Simulation summary

Calculations on a Zn atom (neighbours O at 1.97, 2.01 and 2.02 Å; H at 1.62 Å; nearest metal Zn at 2.82 Å; 1.62 Å from the defect) at an O vacancy holding two H (charge 0; as two H on metals; the missing O was bonded to 1 In and 3 Zn; nearest metals Zn at 1.9 Å, Zn at 2.1 Å, Zn at 2.3 Å, In at 2.6 Å and Zn at 3.1 Å) in amorphous In-Ga-Zn oxide (In:Ga:Zn = 1:1:4) with r2SCAN ΔSCF (remark: not checked against measurements; a learned potential made the glass) yield a ΔBE(Zn 2p) relative to the Zn mean in the defect-free film of 0.40 eV.
With HSE06 ΔSCF on r2SCAN geometries, we obtain for a metal with a share of the trapped electrons at an O vacancy (charge 0) in amorphous mixed oxide of indium, gallium and zinc in the atomic proportions 1:3:6 (remark: not checked against measurements; a learned potential made the glass; some sites include a lasting rearrangement of the glass) a Zn 2p core-level shift (CLS) averaged over 8 Zn sites and referenced to the mean Zn binding energy in the defect-free film of 0.11 eV, a ΔEB(Zn 2p) relative to the Zn average in the defect-free film (minimum of 8 Zn sites) of -0.21 eV, a Zn 2p chemical shift with respect to the average Zn 2p binding energy in the defect-free film, highest of 8 sites where that atom is zinc of 0.33 eV and a 1σ scatter in ΔEB(Zn 2p) over 8 sites where the atom is Zn of 0.21 eV.
Calculations on a Zn atom (with a share of the trapped electrons; neighbours O at 2.02, 2.10 and 2.18 Å; nearest metal Zn at 2.57 Å; 1.58 Å from the defect) at an O vacancy (charge 0; the missing O was bonded to 2 In and 2 Zn; nearest metals Zn at 1.6 Å, Zn at 1.9 Å, In at 2.1 Å, In at 2.5 Å and Ga at 3.4 Å) in amorphous mixed oxide of indium, gallium and zinc in the atomic proportions 2:1:1 with r2SCAN ΔSCF (remark: not checked against measurements; a learned potential made the glass) yield a ΔBE(Zn 2p) relative to the Zn mean in the defect-free film of 0.24 eV.
With r2SCAN ΔSCF, we obtain for a Zn atom (neighbours O at 1.91, 1.97, 1.98, 2.16 and 2.47 Å; nearest metal In at 2.99 Å) in a-InGaZnO4 obtained at a quenching rate of 270 K ps⁻¹ (pristine structure from quench run 1) (remark: not checked against measurements; a learned potential made the glass) a ΔBE(Zn 2p) relative to the Zn mean in the defect-free film of 0.31 eV.